compound & symmetry & case & functional & remark & result \\
\hline
Br$_{2}$Cl$_{2}$Rb$_{2}$Sn & I4/mmm & - & r²SCAN+rVV10 shifted to the HSE06 gap & - & lowest photon energy with direct absorption coefficient α$_{dir}$ ≥ 10 μm⁻¹ 2.49 eV \\
Fe$_{6}$PdRh & Cmmm & - & r²SCAN + spin-orbit coupling & - & local orbital moment on Rh for spin quantisation along the a axis 0.062 Bohr magnetons; orbital magnetic moment of rhodium with spins along the b axis 0.060 Bohr magnetons; orbital magnetic moment of palladium with spins along the b axis 0.050 Bohr magnetons \\
LaSc0.25Lu0.75O3/LaAl0.25In0.75O3 on LaSc0.25Lu0.75O3(001) & - & - & a dielectric-dependent hybrid + spin-orbit coupling & the hole barrier from the first layer into the second missed its lab check & valence band offset (first layer relative to the second layer) 0.039 eV \\
Au$_{2}$Bi$_{3}$Sr$_{2}$ & C2/m & - & r²SCAN+rVV10 & - & electric field gradient (EFG) V$_{zz}$ at gold nuclei 4.79 ×10²¹ V/m²; asymmetry parameter of the electric field gradient at Au 0.71; magnitude of e²qQ/h at the Au site 63.3 MHz; Au NQR frequency ν$_{NQR}$ (highest line) 34.2 MHz \\
O$_{8}$Tc$_{2}$V & C2/m & - & r²SCAN + spin-orbit coupling & - & MAE/V 0.27 MJ/m³; anisotropy energy E$_{ani}$ 0.27 meV per magnetic atom \\
LaN$_{4}$Sr$_{2}$W & Pmn2$_{1}$ & - & r2SCAN meta-GGA & - & volume per atom 19.5 Å³ per atom \\
Ba$_{2}$Bi$_{2}$O$_{7}$ & Imma & interstitial H atom (H$_{i}$), chemical potentials set by the host's decomposition products & r²SCAN with HSE06 band edges & - & ΔE$_{f}$(q = 0) with the Fermi energy at the VBM 0.10 eV \\
Pt$_{2}$TaTi & Cmmm & - & r2SCAN meta-GGA & - & electric field gradient (EFG) V$_{zz}$ at platinum nuclei -14.8 ×10²¹ V/m²; asymmetry parameter of the electric field gradient at Pt 0.07 \\
strontium germanate & P-1 & Al-for-Ge substitution (AlGe), 2i site at (0.24, 0.2, 0.86), under the growth conditions most favorable for the defect & r²SCAN with HSE06 band edges & - & defect formation energy at mid-gap 0.92 eV \\
TlV2Cl8 & C2/m & - & HSE06 hybrid DFT & - & calculated VBM–CBM gap 0.35 eV \\
Se$_{4}$Te & Cc & - & r²SCAN+rVV10 and r²SCAN & - & electron polaron effective mass 1.7 m_0 \\
CuLuO$_{2}$ & R-3m & - & GW (G0W0 from r²SCAN) & - & calculated smallest direct gap 4.30 eV; quasiparticle weight at the valence band maximum 0.70; quasiparticle weight at the conduction band minimum 0.76; calculated band-gap energy (incl. SOC) 4.00 eV; calculated smallest direct gap including spin–orbit coupling (SOC) 4.27 eV \\